DFT results

dhcp Co in P63/mmc, no spin | WC | density of states N(E) averaged over approximately E_F ± 0.4 eV: 2.267 states/eV per atom
monoclinic AlLaSe2 in Cm, pressurized to 3 GPa | DFT-HSE06 (remark: doubtful) | computed VBM–CBM gap: 0.8 eV